At the PBEsol level, the (0 1 0) facet of AgCdAlTe$_3$ (silver cadmium aluminum telluride) (space group #8) (thickness t = 11.1 Å) shows a surface energy of 0.28 J/m2.

According to r2SCAN, the LiLa$_2$O$_3$H(0 1 0) surface (space group #71) (thickness t = 7.5 Å) has a surface energy of 1.00 J/m2.

At the PET-OMat-S (machine-learned potential) level, the Heusler Co$_2$MnGa(1 1 0) surface (thickness t = 8.0 Å) shows a surface energy of 2.15 J/m2.

According to vdW-DF3-opt1, the (11$\bar{2}$0) facet of CsZnAs (cesium zinc arsenide) (space group #187) (thickness t = 6.3 Å) (remark: doubtful: it includes the strain energy of another functional's geometry) has a surface energy of 0.44 J/m2.

According to PBEsol, the Ba$_2$CdAsBi(1 1 0) surface (space group #36) (thickness t = 13.7 Å) has a surface energy of 0.65 J/m2.

At the r²SCAN+SOC level, the (110) surface of MoPt2 (space group Immm) (9.0 Å film) (remark: doubtful: it includes the strain energy of another functional's geometry) shows a surface energy of 2.09 J/m2.

At the PET-OMAD-S (machine-learned potential) level, the CuGe$_2$P$_3$(0 1 0) surface (space group #9) (thickness t = 17.0 Å) shows a surface energy of 0.84 J/m2.

According to MACE-MPA-0 (machine-learned potential), the intermetallic AuCu$_2$Zn(1 0 0) surface (space group #119) (thickness t = 5.6 Å) has a surface energy of 1.13 J/m2.

At the GAM level, the (100) surface of CdSnWO6 (space group P42nm) (9.7 Å film) (remark: doubtful: it includes the strain energy of another functional's geometry) shows a surface energy of 0.58 J/m2.

According to HSE06, the intermetallic MnNi$_3$(1 0 0) surface (space group #139) (thickness t = 3.5 Å) (remark: doubtful: it includes the strain energy of another functional's geometry) has a surface energy of 1.60 J/m2.

According to MACE-MPA-0 (machine-learned potential), the intermetallic NbRuAu(1 0 0) surface (space group #63) (thickness t = 7.6 Å) has a surface energy of 1.74 J/m2.

At the r2SCAN level, the RaAgPoF(1 0 1) surface (space group #129) (thickness t = 8.4 Å) shows a surface energy of 0.41 J/m2.

At the vdW-DF-cx level, the intermetallic MoPt$_5$Cu$_4$(1 1 0) surface (space group #123) (thickness t = 5.8 Å) (remark: doubtful: it includes the strain energy of another functional's geometry) shows a surface energy of 2.62 J/m2.

According to SevenNet-0 (machine-learned potential), the intermetallic Ca$_4$Pt$_2$Pd(0001) surface (space group #166) (thickness t = 7.9 Å) has a surface energy of 0.37 J/m2.

At the HSE06 level, the (1 0 0) facet of BaNbRhAs$_2$ (barium niobium rhodium arsenide) (space group #119) (thickness t = 8.2 Å) (remark: doubtful: it includes the strain energy of another functional's geometry) shows a surface energy of 1.15 J/m2.

According to PET-OMat-S (machine-learned potential), the Cd$_2$HgSSe$_2$(11$\bar{2}$0) surface (space group #156) (thickness t = 6.4 Å) has a surface energy of 0.26 J/m2.

At the PBEsol level, the elemental gallium-III(1 1 0) surface (thickness t = 18.0 Å) shows a surface energy of 0.68 J/m2. Experiment gives Ga (Cmce) a mean surface energy of 0.767 J/m² (283 to 293 K).

According to HSE06, the (1 0 0) facet of AgBO$_2$ (silver metaborate) (space group #15) (thickness t = 8.7 Å) has a surface energy of 0.58 J/m2.

At the LDA level, the LaTlSeTe(11$\bar{2}$0) surface (space group #160) (thickness t = 11.2 Å) (remark: doubtful: it includes the strain energy of another functional's geometry) shows a surface energy of 0.62 J/m2.

According to MACE-MPA-0 (machine-learned potential), the (0 1 0) facet of Ni$_2$GaP (nickel gallium phosphide) (space group #14) (thickness t = 8.4 Å) has a surface energy of 1.25 J/m2.

According to r2SCAN, the Tl$_2$MnSiSe$_4$(1 0 0) surface (space group #121) (thickness t = 7.9 Å) (remark: not the ground state) has a surface energy of 0.19 J/m2.

At the r²SCAN+rVV10 level, the (10$\bar{1}$0) facet of Ni$_6$Zn$_2$Ge (nickel zinc germanide) (space group #189) (thickness t = 17.6 Å) shows a surface energy of 2.25 J/m2.

According to r2SCAN, the (0 1 0) facet of SrLaCuTe$_3$ (strontium lanthanum copper telluride) (space group #11) (thickness t = 6.6 Å) has a surface energy of 0.63 J/m2.

According to HSEsol+SOC, the SrB$_2$C$_2$(1 0 0) surface (space group #127) (thickness t = 10.8 Å) (remark: doubtful: it includes the strain energy of another functional's geometry) has a surface energy of 2.11 J/m2.

At the HSE06 level, the PdFeOTe(1 0 0) surface (space group #129) (thickness t = 5.8 Å) (remark: doubtful: it includes the strain energy of another functional's geometry) shows a surface energy of 0.54 J/m2.

At the r²SCAN+rVV10 level, the (0 0 1) facet of BaNiGe (barium nickel germanide) (space group #64) (thickness t = 7.7 Å) shows a surface energy of 1.23 J/m2.

According to PET-OMat-S (machine-learned potential), the (1 1 0) facet of Ti$_3$Se$_4$ (titanium selenide) (space group #12) (thickness t = 16.6 Å) has a surface energy of 0.66 J/m2.

According to PBEsol, the (0 1 0) facet of Ti$_5$FeN$_6$ (titanium iron nitride) (space group #12) (thickness t = 8.9 Å) (remark: not the ground state) has a surface energy of 2.95 J/m2.

According to r²SCAN+rVV10, the ordered Cd$_{0.2}$Hg$_{0.4}$Zn$_{0.4}$Se(1 0 0) surface (space group #44) (thickness t = 8.3 Å) has a surface energy of 0.40 J/m2.

According to r²SCAN+rVV10, the Pb$_4$SnSe$_2$Te$_3$(1 0 0) surface (space group #44) (thickness t = 8.9 Å) (remark: doubtful: it includes the strain energy of another functional's geometry) has a surface energy of 0.37 J/m2.

According to r²SCAN+D3(BJ)-ATM, the (110) surface of Mg4GaSn5 (space group P4/mmm) (4.7 Å film) has a surface energy of 0.59 J/m2.

According to PBEsol, the (010) surface of Rb2TiBr4I2 (space group C2/m) (11.2 Å film) has a surface energy of 0.08 J/m2.